According to HSE06, neutral v_V (site 2 of 4) in Hf3V8Mo (space group Cm, No. 8) (36 atoms per supercell, pure elements as reference) (remark: doubtful: it includes the strain energy of another functional's geometry) has a defect formation energy of 1.7 eV. At the r²SCAN+rVV10 level, a neutral S vacancy (next to 2 Cd and 3 Pb) in Pb3CdS4 (space group Imm2) (24-atom cell, from the pure elements) shows a defect formation energy of 2.7 eV. At the SevenNet-l3i5 (machine-learned potential) level, neutral V_O (next to 2 Nb and 1 Ti) in HfNb2TiO8 (space group C2, No. 5) (36 atoms per supercell, pure elements as reference) shows a defect formation energy of 4.2 eV. At the rev-vdW-DF2 level, neutral V_O (site 2 of 4) in lutetium disilicate (space group P4_12_12, No. 92) (44 atoms per supercell, pure elements as reference) (remark: doubtful: it includes the strain energy of another functional's geometry) shows a defect formation energy of 6.3 eV. At the PET-OMat-S (machine-learned potential) level, a neutral Ta vacancy (site 3 of 3) in Ta3NbV2C3 (space group Cm) (27-atom cell, from the pure elements) shows a defect formation energy of 4.3 eV. At the LDA level, neutral V_Zr (next to 1 Bi and 11 Zr) in Zr8Bi (space group I4/mmm, No. 139) (zirconium-rich, 27 atoms/cell) (remark: doubtful: it includes the strain energy of another functional's geometry) shows a defect formation energy of 2.7 eV. At the PBEsol level, a neutral Te vacancy in Sc4C2SbTe (space group P-6m2) (32-atom cell, from the pure elements) shows a defect formation energy of 2.2 eV. At the PET-MAD-S 1.6+D3(BJ) (machine-learned potential) level, a neutral At-on-Ag antisite in Ca2AgO6At (space group R3) (40-atom cell, from the pure elements) shows a defect formation energy of 0.2 eV. At the HSE06 level, neutral Ru_Y in LaYRu4 (space group F-43m, No. 216) (24 atoms per supercell, pure elements as reference) (remark: doubtful: it includes the strain energy of another functional's geometry) shows a defect formation energy of 4.1 eV. According to r²SCAN+D3(BJ), neutral Cd_i in Mg2Cd2Se3Te (space group Cm, No. 8) (32 atoms per supercell, pure elements as reference) (remark: doubtful: it includes the strain energy of another functional's geometry) has a defect formation energy of 2.3 eV. According to PBEsol, neutral C_i in TiVW4N6 (space group Pm, No. 6) (24 atoms per supercell, pure elements as reference) has a defect formation energy of 5.4 eV. According to PBEsol, neutral V_Rh in Ti2IrRhCo2Al2 (space group P-4m2, No. 115) (32 atoms per supercell, pure elements as reference) has a defect formation energy of 1.9 eV. According to MACE-MPA-0 (machine-learned potential), a neutral Zn vacancy (next to 1 Co, 2 Mg and 9 Zn) in MgCoZn11 (space group P-1) (26-atom cell, from the pure elements) has a defect formation energy of 0.4 eV. According to r2SCAN, neutral Al_P in ordered AlP0.25As0.75 (space group Pm, No. 6) (32 atoms per supercell, pure elements as reference) has a defect formation energy of 4.5 eV. At the HSE06 level, neutral Mn_Zn (6-fold site) in MnZn2WO6 (space group R3, No. 146) (40 atoms per supercell, pure elements as reference) (remark: not the ground state) shows a defect formation energy of -1.0 eV. According to r2SCAN, neutral v_V (site 1 of 7) in V15W (space group Cmmm, No. 65) (tungsten-rich, 32 atoms/cell) has a defect formation energy of 3.0 eV.